Calculated properties

a free-standing (111) film of 5 cation layers cut from polar orthorhombic (Pca21) ZrO2, polar axis c, with 1 × (O replaced by 2 Cl) on each face per 46 Å² cell
functional: r2SCAN+rVV10
remark: not checked against measurements; it may have no barrier to the lower form; only metastable; the k-mesh can miss a band edge
ionization energy (IE) of the surface toward which the polarization points: 6.35 eV
ionization energy of the negative polar surface: 7.94 eV
electron affinity E<sub>vac</sub> − E<sub>C</sub> on the side with positive bound polarization charge: 3.46 eV
E<sub>vac</sub> − E<sub>CBM</sub> at the negative polar face: 5.06 eV
calculated bandgap (counting any surface states): 2.9 eV